DFT results

methylated a-SiO₂ representing SiOCH, with surface densities of 2.8 nm⁻² for Si-CH₃ and 1.4 nm⁻² for OH, reaction MoF6 → MoF5* + F* (opening one of the surface's Si-O bonds), 1.45 nm² surface unit cell
functional: ωB97M-V//r²SCAN+rVV10
remark: r2SCAN+rVV10 missed its lab check on barriers; one patch of a glass that a learned potential made; the slab may have a lower form
transition-state energy relative to the adsorbed state: 0.89 eV
apparent activation energy relative to the separated reactants: 0.40 eV

otherwise hydrogen-covered silicon (110) surface, reaction I* + H* → HI(g) (recombinative desorption) at two bonded surface atoms (Si-I and Si-H), surface cell area 1.25 nm²
functional: HSE06-D3(BJ)//r²SCAN+rVV10
remark: r2SCAN+rVV10 missed its lab check on barriers
Ea: 2.96 eV